Task: estimate the r2SCAN+rVV10 result for the reaction PH3(g) → PH2* + H* (dissociative adsorption) at neighbouring atoms of two dimers in one row (bare Si and bare Si) on otherwise H-passivated Si(001)-2×1 surface (slab model with a 2.36 nm² lateral cell) (remark: not checked against measurements).
Answer: E_ads before reaction (negative = bound) -0.97 eV and reaction energy from separated reactants to product -2.58 eV